| formula | symmetry | system | method | remark | result |
|---|---|---|---|---|---|
| ordered Zr0.5Ti0.5Si(010) slab | Pmn21 | 13.4 Å thick | DFT (PBEsol) | - | density of states within about 0.2 eV of the Fermi energy 0.554 states/eV per atom |
| indium | - | (10-11) thin film, with a thickness of about 12 Å | r2SCAN+rVV10 | doubtful: the k-mesh, or the interpolation on it, may be too coarse | density of states within about 0.2 eV of the Fermi energy 0.586 states/eV per atom |
| petříčekite (copper diselenide) | - | (010) face, 6.1 Å thick | DFT (PBE) | - | density of states within about 0.2 eV of the Fermi energy 0.517 states/eV per atom |
| 3R-NbS2 | R3m | sheet, 2 layers | DFT (PBEsol) | - | density of states within about 0.2 eV of the Fermi energy 0.901 states/eV per atom |
| L12 AuCu3 | Pm-3m | (111) surface, 10.7 Å film | DFT (PBE) | - | density of states within about 0.2 eV of the Fermi energy 0.377 states/eV per atom |
| epsilon-Ti2N | P42/mnm | (001) surface, 4.5 Å film | DFT (PBE) | - | density of states within about 0.2 eV of the Fermi energy 1.038 states/eV per atom |
| NaCl-type lutetium bismuthide(001) slab | - | 15.5 Å thick | revPBE | - | density of states within about 0.2 eV of the Fermi energy 0.137 states/eV per atom |
| hcp cobalt(0001) slab | - | 10.1 Å thick | DFT-LDA | - | density of states within about 0.2 eV of the Fermi energy 1.026 states/eV per atom; spin polarisation in the vicinity of the Fermi level -66.04 %; maximum spin magnetic moment on a single atom 1.646 μB |
| lithium titanium oxide (LiTiO2) | I41/amd | (001) face, 8.4 Å thick | DFT (PBEsol) | - | density of states within about 0.2 eV of the Fermi energy 0.233 states/eV per atom |
| Cu2Sb-type manganese aluminum germanide(100) slab | P4/nmm | 7.7 Å thick | DFT-LDA | - | density of states within about 0.2 eV of the Fermi energy 0.603 states/eV per atom; spin polarisation in the vicinity of the Fermi level -9.81 %; maximum spin magnetic moment on a single atom 3.102 μB |
| intermetallic Ca3Au(100) slab | Pnma | 11.7 Å thick | DFT (PBEsol) | - | density of states within about 0.2 eV of the Fermi energy 0.824 states/eV per atom |
| nickel cobalt sulfide (NiCoS2) | P-3m1 | (10-10) face, 5.8 Å thick | DFT (PBEsol) | - | density of states within about 0.2 eV of the Fermi energy 0.891 states/eV per atom |